First-principles data

- ordered Hf0.5Ti0.5Zn (space group No. 225): WC (remark: without LO-TO splitting) highest optical phonon frequency at Γ 227 cm-1
- ZrIr7 (space group Fm-3m): rev-vdW-DF2 near-Fermi-level density of states (DOS, window half-width ≈ 0.2 eV) 0.737 states/eV per atom